Simulation summary

At the HSE06 level, ZrAu3 (space group Pmmn) shows a density of states within about 0.2 eV of the Fermi energy of 0.389 states/eV per atom.
According to HISS, WAu<sub>5</sub> (space group Cmmm) has a density of states within about 0.2 eV of the Fermi energy of 0.403 states/eV per atom.